Calculations on the (10-10) surface of BaAg5 [P6/mmm] with r2SCAN meta-GGA (remark: on the BaAg side of (10−10), next to Ag and Ba) yield a kinetic barrier to dissociation of surface-bound N2 with the r2SCAN meta-GGA of 3.21 eV, a kinetic barrier to dissociative adsorption of N2 gas with the r2SCAN meta-GGA of 3.05 eV, a dissociative chemisorption energy of N2 with fragments on neighbouring sites at the r²SCAN level of 2.76 eV and a r2SCAN TS energy for N2 dissociation relative to the gas-phase molecule and clean surface of 3.045 eV.

With r2SCAN meta-GGA, we obtain for the (0001) surface plane of Ca2Rh3Zn [R-3m] (remark: on (0001), nearest to Rh) a kinetic barrier to dissociation of surface-bound N2 with the r2SCAN meta-GGA of 1.41 eV, a kinetic barrier to dissociative adsorption of N2 gas with the r2SCAN meta-GGA of 0.06 eV and a r2SCAN TS energy for N2 dissociation relative to the gas-phase molecule and clean surface of 0.056 eV.

With r2SCAN meta-GGA, we obtain for the (2 1 0) surface plane of TiP2 [Pnma] (remark: on (210), nearest to P) a kinetic barrier to dissociation of surface-bound N2 with the r2SCAN meta-GGA of 2.57 eV, a kinetic barrier to dissociative adsorption of N2 gas with the r2SCAN meta-GGA of 1.95 eV, a dissociative chemisorption energy of N2 with fragments on neighbouring sites at the r²SCAN level of 1.02 eV and a r2SCAN TS energy for N2 dissociation relative to the gas-phase molecule and clean surface of 1.954 eV.

With r2SCAN meta-GGA, we obtain for the (1 1 1) surface plane of L12 Fe3Ga [Pm-3m] (remark: on (111), next to Fe and Ga) a kinetic barrier to dissociation of surface-bound N2 with the r2SCAN meta-GGA of 2.22 eV, a kinetic barrier to dissociative adsorption of N2 gas with the r2SCAN meta-GGA of 1.86 eV and a r2SCAN TS energy for N2 dissociation relative to the gas-phase molecule and clean surface of 1.860 eV.

With r2SCAN meta-GGA, we obtain for the (1 0 1) surface plane of HfMoSi [Pnma] (remark: on (101), next to Hf and Mo) a kinetic barrier to dissociation of surface-bound N2 with the r2SCAN meta-GGA of 1.11 eV, a r2SCAN TS energy for N2 dissociation relative to the gas-phase molecule and clean surface of -1.070 eV and a dissociative chemisorption energy of N2 with fragments on neighbouring sites at the r²SCAN level of -5.17 eV.

Calculations on the (0 1 0) surface plane of Ca3Zn3Ga2 [Cmcm] with r2SCAN meta-GGA (remark: on (010), next to Ca, Ga and Zn) yield a kinetic barrier to dissociation of surface-bound N2 with the r2SCAN meta-GGA of 1.25 eV, a kinetic barrier to dissociative adsorption of N2 gas with the r2SCAN meta-GGA of 0.78 eV, a dissociative chemisorption energy of N2 with fragments on neighbouring sites at the r²SCAN level of -1.91 eV and a r2SCAN TS energy for N2 dissociation relative to the gas-phase molecule and clean surface of 0.779 eV.

Calculations on the (110) surface of B2 YIn [Pm-3m] with r2SCAN meta-GGA (remark: on (110), next to In and Y) yield a kinetic barrier to dissociation of surface-bound N2 with the r2SCAN meta-GGA of 1.08 eV, a kinetic barrier to dissociative adsorption of N2 gas with the r2SCAN meta-GGA of 0.19 eV and a r2SCAN TS energy for N2 dissociation relative to the gas-phase molecule and clean surface of 0.189 eV.

With r2SCAN meta-GGA, we obtain for the (10-11) surface of Sc2RuZn3 [R-3m] (remark: on the second side of (10−11), nearest to Sc and Zn) a kinetic barrier to dissociation of surface-bound N2 with the r2SCAN meta-GGA of 1.27 eV.

Calculations on the (0 0 1) surface plane of Ca8Bi5As [I-4] with r2SCAN meta-GGA (remark: on the first side of (001), next to Bi and Ca) yield a kinetic barrier to dissociation of surface-bound N2 with the r2SCAN meta-GGA of 1.99 eV, a kinetic barrier to dissociative adsorption of N2 gas with the r2SCAN meta-GGA of 1.73 eV, a dissociative chemisorption energy of N2 with fragments on neighbouring sites at the r²SCAN level of 0.83 eV and a r2SCAN TS energy for N2 dissociation relative to the gas-phase molecule and clean surface of 1.727 eV.

Calculations on the (0 1 0) surface plane of Ca3Pt4Al7 [Immm] with r2SCAN meta-GGA (remark: on the Ca3Al side of (010), next to Al and Ca) yield a kinetic barrier to dissociation of surface-bound N2 with the r2SCAN meta-GGA of 1.44 eV, a r2SCAN TS energy for N2 dissociation relative to the gas-phase molecule and clean surface of -0.058 eV and a dissociative chemisorption energy of N2 with fragments on neighbouring sites at the r²SCAN level of -1.15 eV.

With r2SCAN meta-GGA, we obtain for the (10-10) surface plane of Ba3N [P6_3/mcm] (remark: on (10−10), next to Ba) a kinetic barrier to dissociation of surface-bound N2 with the r2SCAN meta-GGA of 2.10 eV, a kinetic barrier to dissociative adsorption of N2 gas with the r2SCAN meta-GGA of 1.12 eV, a dissociative chemisorption energy of N2 with fragments on neighbouring sites at the r²SCAN level of 0.17 eV and a r2SCAN TS energy for N2 dissociation relative to the gas-phase molecule and clean surface of 1.124 eV.

With r2SCAN meta-GGA, we obtain for the (0 1 0) surface plane of Ba3Zn3Ga2 [Cmcm] (remark: on (010), next to Ba and Zn) a kinetic barrier to dissociation of surface-bound N2 with the r2SCAN meta-GGA of 1.55 eV, a kinetic barrier to dissociative adsorption of N2 gas with the r2SCAN meta-GGA of 0.63 eV, a dissociative chemisorption energy of N2 with fragments on neighbouring sites at the r²SCAN level of -1.38 eV and a r2SCAN TS energy for N2 dissociation relative to the gas-phase molecule and clean surface of 0.63 eV.

Calculations on the (0 1 0) surface plane of Y3Ge7 [Cmmm] with r2SCAN meta-GGA (remark: on the Y side of (010), next to Ge and Y) yield a kinetic barrier to dissociation of surface-bound N2 with the r2SCAN meta-GGA of 1.67 eV, a kinetic barrier to dissociative adsorption of N2 gas with the r2SCAN meta-GGA of 1.02 eV, a dissociative chemisorption energy of N2 with fragments on neighbouring sites at the r²SCAN level of -0.68 eV and a r2SCAN TS energy for N2 dissociation relative to the gas-phase molecule and clean surface of 1.019 eV.